Calculated properties

Zn3CdMgTe5(100) (#44) (d_slab = 6.6 Å) was studied in hybrid DFT (HSE06), where its ionization potential equals 5.73 eV.

A nanosheet of ordered In0.5Ga0.5Se (#25) (layer count 1) was studied in rVV10, where its ionization potential equals 5.92 eV.

Zn2Hg2SeTe3(11-20) (#156) (d_slab = 10.9 Å) was studied in HSEsol, where its ionization potential equals 5.63 eV.

NaBC(11-20) (#194) (d_slab = 7.0 Å) was studied in r2SCAN+D3(BJ)-ATM, where its ionization potential equals 3.12 eV.

The (10-10) surface of Sr2MgS3 (P-3m1) (14.0 Å film) was studied in PBEsol+D3(BJ), where its ionization potential equals 4.37 eV.

Within BLYP, Be2MgP2(11-20) (#164) (d_slab = 10.9 Å) is found to have an ionization potential of 4.51 eV.

Within HSE12, Zn3Hg2Se3Te2(11-20) (#160) (d_slab = 6.3 Å) is found to have an ionization potential of 5.99 eV.

Within DFT (PBEsol), HgNa4P2(11-20) (#166) (d_slab = 9.9 Å) is found to have an ionization potential of 3.54 eV.

Ga2SiS(110) (#122) (d_slab = 5.9 Å) was studied in PBEsol+D3(BJ), where its ionization potential equals 5.08 eV.

Within r2SCAN+rVV10, MoGaO4F(100) (#129) (d_slab = 13.6 Å) is found to have an ionization potential of 8.41 eV.

A sheet of MgB2F8 (C2/m) (1 layer) was studied in PBEsol+D3(BJ), where its ionization potential equals 10.60 eV.

Within r2SCAN+D3(BJ), a nanosheet of ordered Hf0.75Ti0.25Se2 (#166) (number of layers: 2) is found to have an ionization potential of 5.73 eV.